Calculated properties

Task: estimate the r²SCAN result for Ni2ScIn2SnO8 in C2/m.
Answer: magnetic moment 0.26 μB/atom

Task: estimate the r²SCAN result for Sc3ZrH4S2 in P3m1.
Answer: phonon-limited resistivity at room temperature along the most conductive direction (r2SCAN) 20.45 μΩ-cm, r2SCAN electrical resistivity anisotropy ratio (max/min) 2.35, ρph(77 K) from Ziman's formula with r2SCAN 4.37 μΩ-cm, r2SCAN relative temperature coefficient of the electron-phonon resistivity, d(ln ρ)/dT, at room temperature 0.390 % per K, r2SCAN Drude scattering time τ at room temperature 11.3 fs and intraband plasma energy at the r2SCAN level 3.61 eV

Q: What does r²SCAN give for CoNi3Be5 in P3m1?
A: The bulk elastic modulus is 192 GPa.

Task: estimate the r²SCAN result for HoLuTcH6 in F-43m.
Answer: volume per atom 9.6 Å3/atom

Q: What does LDA give for a Mg2RhIrIn2(101) slab in P42/nnm?
A: The surface formation energy is 1.36 J/m2.

Task: estimate the r²SCAN with the coupling to phonons result for V3W6Mo2 in C2/m.
Answer: electronic specific heat coefficient γ calculated with r2SCAN 13.17 mJ/(mol K²)

Task: estimate the B3LYP result for TiO2 in P-3m1.
Answer: computed smallest valence-to-conduction band separation at the same k-point 4.75 eV and volumetric mass density 2.10 g/cm³
Experiment gives TiO2 (anatase, I41/amd) a smallest direct gap of 3.5 eV. Experiment gives TiO2 (rutile, P42/mnm) a density of 4.2 g/cm³ (specific gravity).

Task: estimate the r²SCAN result for Fe8Co2Ga in C2/m.
Answer: enthalpy of formation -0.09 eV atom⁻¹